Simulation summary

cubic BaSnO3 [Pm-3m], -1% [111] uniaxial strain
functional: PBEsol
lowest zone-center optical phonon frequency (negative if imaginary): 123.8 1/cm

SnTi3Te8 [P-4]
functional: SevenNet-0 (machine-learned potential)
remark: doubtful: it relaxed to a cell whose proportions differ from the given one's by over 8%
lowest zone-center optical phonon frequency (negative if imaginary): -42.48 1/cm

La2VCrO6 [P4/mmm]
functional: SevenNet-0 (machine-learned potential)
lowest zone-center optical phonon frequency (negative if imaginary): -86.24 1/cm

Ca2SbPS6 [Fm-3m]
functional: SevenNet-0 (machine-learned potential)
lowest zone-center optical phonon frequency (negative if imaginary): -217.7 1/cm

ordered AgTa0.5Nb0.5O3 [P4/m]
functional: MACE-MPA-0 (machine-learned potential)
lowest zone-center optical phonon frequency (negative if imaginary): -159.5 1/cm

Hf2ZrSe6 [P-31m]
functional: PET-MAD-S 1.6+D3(BJ) (machine-learned potential)
lowest zone-center optical phonon frequency (negative if imaginary): 59.85 1/cm

2H-Ag, +1% [0001] uniaxial strain
functional: LDA
lowest zone-center optical phonon frequency (negative if imaginary): 71.05 1/cm

CuPt-ordered In0.5Ga0.5As
functional: r2SCAN
lowest zone-center optical phonon frequency (negative if imaginary): 52.38 1/cm

TiZrCN [P4/mmm], +3% uniaxial strain along [100], other dimensions held
functional: SevenNet-0 (machine-learned potential)
lowest zone-center optical phonon frequency (negative if imaginary): 126.5 1/cm

4H-Ge, (0001)-plane biaxial strain: +2.4%, cell clamped out of plane
functional: GFN1-xTB (tight binding)
lowest zone-center optical phonon frequency (negative if imaginary): 42.72 1/cm

ordered Ge0.5Si0.5O2 [Cmmm]
functional: SevenNet-l3i5 (machine-learned potential)
lowest zone-center optical phonon frequency (negative if imaginary): 190.1 1/cm

LiZnP [F-43m], -2% biaxial strain in the (001) plane
functional: PBE
lowest zone-center optical phonon frequency (negative if imaginary): 229.8 1/cm
relative permittivity ε_r (electronic contribution, averaged over directions): 9.853
static refractive index n(0) averaged over directions: 3.139